According to LAK, BaSr2TaN3 (Amm2) (remark: doubtful: it includes the strain energy of another functional's geometry) has an energy of mixing from Sr3TaN3 and Ba3TaN3 in the Cmcm structure of 27.10 meV/atom.
At the DFT-r2SCAN level, monoclinic Ba₃Sr₃Ta₂N₆ (Pm) (remark: doubtful: the cell and its end members may not have kept one structure) shows an energy of mixing from Sr3TaN3 and Ba3TaN3 in the Cmcm structure of 19.17 meV/atom.
According to SG4, orthorhombic Ba₅SrTa₂N₆ (Amm2) (remark: doubtful: it includes the strain energy of another functional's geometry) has an energy of mixing from Sr3TaN3 and Ba3TaN3 in the Cmcm structure of 11.31 meV/atom.